Simulation summary

Crystal & Symmetry & Theory & Remark & Result \\
\hline
Tl2MgTe2 & Ibam, No. 72 & r2SCAN+rVV10 & - & volume 34.4 Å³ per atom \\
(100)-oriented LaTiO2N surface & Ima2, No. 46 & r2SCAN & may be polar & surface energy 2.86 J/m² \\
K2LiSbSe2S2 & Fmm2, No. 42 & r2SCAN+rVV10 & - & volume 26.0 Å³ per atom \\
FeNiAl2 & Pmmm, No. 47 & r2SCAN & - & density 5.74 g/cm³; cohesive energy 4.56 eV/atom; states at Fermi level 0.374 per eV per atom \\